{"formula": "Hg2ZnSe3", "sg": "#164", "xc": "PBEsol", "average volume per atom [Å³/atom]": 21}
{"formula": "C10HgMn2O10", "sg": "#2", "case": "(010) in-plane biaxial strain of +1.5%", "xc": "HSE06", "calculated smallest valence-to-conduction band gap at the same k-point [eV]": 3.739}
{"formula": "RbK2Cu3Sb2", "sg": "#166", "xc": "PBEsol", "C13 [GPa]": 14.72, "C33 [GPa]": 39.46, "C44 [GPa]": 16.44, "Poisson's ratio (Voigt–Reuss–Hill average)": 0.270, "speed of sound (longitudinal, polycrystalline) [km/s]": 2.936, "speed of sound (shear waves, polycrystal) [km/s]": 1.649}
{"formula": "SbBSe", "sg": "#166", "xc": "rVV10", "E_f [eV atom⁻¹]": 0.5}
{"formula": "ZrTiMn2Cu8Ga4", "sg": "I4/mmm", "xc": "r2SCAN", "average volume per atom [Å³/atom]": 14}
{"formula": "Au2SnSb", "sg": "P4/mmm", "xc": "PET-OMAD-S (machine-learned potential)", "average volume per atom [Å³/atom]": 23}
{"formula": "MgPb4SSe4", "sg": "#87", "case": "(001) in-plane biaxial strain of -1%", "xc": "HSE06", "remark": "doubtful: the k-points may have missed a band edge, or a crossing of bands", "calculated smallest valence-to-conduction band gap at the same k-point [eV]": 1.452}
{"formula": "YHf2Co3", "sg": "P4/mmm", "xc": "MS2", "remark": "doubtful: it includes the strain energy of another functional's geometry", "E_f [eV atom⁻¹]": -0.5}
{"formula": "TiSiO4", "sg": "I41/a", "case": "+4.5% uniaxial strain along [110]", "xc": "r2SCAN", "E(ε) − E(0) [meV per atom]": 16.96, "uniaxial stress (tension positive) [GPa]": 13.49}
{"formula": "Zr2Co2Au", "sg": "#71", "xc": "PBEsol", "average volume per atom [Å³/atom]": 16}
{"formula": "TaNbN", "sg": "#8", "xc": "PBEsol", "average volume per atom [Å³/atom]": 13}
{"formula": "Mg2Lu2O5", "sg": "P63/mmc", "xc": "MACE-MPA-0 (machine-learned potential)", "compression modulus [GPa]": 123}
{"formula": "Sc4CoPt2Pd", "sg": "#166", "xc": "MACE-MPA-0 (machine-learned potential)", "remark": "without LO-TO splitting", "ω_max(Γ) [cm-1]": 234}
{"formula": "Pd8Sn3Pb", "sg": "#6", "case": "uniaxial strain ε = -3% along [100]", "xc": "r2SCAN", "remark": "doubtful: two programs disagree under PBEsol", "longest center-to-vertex distance in the Pd coordination polyhedron [Å]": 3.290}
{"formula": "In3Al5P6As2", "sg": "R3m", "xc": "r2SCAN", "calculated smallest valence-to-conduction band gap at the same k-point [eV]": 1.433}
{"formula": "Ta2Ni7", "sg": "C2/m", "xc": "BLYP", "remark": "doubtful: it includes the strain energy of another functional's geometry", "E_f [eV atom⁻¹]": -0.3}
{"formula": "LiTiRhGe", "sg": "#216", "xc": "PBEsol", "static dielectric constant ε0": 31}
{"formula": "InGa3SbAs3", "sg": "#1", "xc": "r2SCAN+SOC", "remark": "doubtful: it includes the strain energy of another functional's geometry", "E_f [eV atom⁻¹]": -0.4}
{"formula": "Ag3Ru4", "sg": "#166", "case": "(0001) in-plane biaxial strain of +2%", "xc": "PBEsol", "DOS within ~0.2 eV of EF [states/eV per atom]": 0.989, "E(ε) − E(0) [meV per atom]": 15.95, "average of the two in-plane principal stresses (tension taken as positive) [GPa]": 8.561}
{"formula": "InGa4P4Sb", "sg": "R3m", "xc": "HSE06", "calculated bandgap energy [eV]": 0.6}
{"formula": "CoPt6In", "sg": "#123", "case": "(001) in-plane biaxial strain of +1%", "xc": "OFR2", "remark": "not the ground state", "average volume per atom [Å³/atom]": 15}
{"formula": "HfMoCN", "sg": "#160", "xc": "PET-MAD-S 1.6 (machine-learned potential)", "lowest Γ-point phonon frequency excluding acoustic modes (imaginary reported as negative) [cm-1]": 126.5}
{"formula": "C12H12Cl4AgN2", "sg": "P-1", "xc": "N12", "remark": "doubtful: it includes the strain energy of another functional's geometry", "E_f [eV atom⁻¹]": -0.2}
{"formula": "Cu4NiCd", "sg": "#123", "xc": "MACE-MPA-0 (machine-learned potential)", "remark": "doubtful: it relaxed to a cell whose proportions differ from the given one's by over 8%", "lowest Γ-point phonon frequency excluding acoustic modes (imaginary reported as negative) [cm-1]": 85.27}